{"compound": "rhombohedral CuPt₂Co", "space_group": "R3̄m", "method": "PBEsol", "remark": "doubtful", "mean density of states in a window of roughly ±0.2 eV centred on E_F [states/eV per atom]": 0.861, "Fermi-surface average of v_F [10⁵ m/s]": 4.247, "DOS spin polarization near E_F [%]": -56.14, "largest atomic spin magnetic moment [Bohr magnetons]": 1.857}
{"compound": "orthorhombic GaBAsSb", "space_group": "Pmm2", "method": "r²SCAN+D4", "remark": "doubtful", "mean density of states in a window of roughly ±0.2 eV centred on E_F [states/eV per atom]": 0.035}
{"compound": "monoclinic CoZnPt₂O₄", "space_group": "P2/m", "system": "(100) in-plane biaxial strain of -3%", "method": "PBE", "mean density of states in a window of roughly ±0.2 eV centred on E_F [states/eV per atom]": 0.598, "energy difference ΔE with respect to the unstrained lattice [meV per atom]": 24.97, "mean in-plane stress (negative in compression) [GPa]": -11.98}
{"compound": "tetragonal CoFe₃Te₄", "space_group": "P4̄m2", "system": "(001) in-plane biaxial strain of -1.5%", "method": "rev-vdW-DF2", "mean density of states in a window of roughly ±0.2 eV centred on E_F [states/eV per atom]": 0.866, "DOS spin polarization near E_F [%]": -2.00, "largest atomic spin magnetic moment [Bohr magnetons]": 1.971, "energy difference ΔE with respect to the unstrained lattice [meV per atom]": 3.652, "mean in-plane stress (negative in compression) [GPa]": -1.783}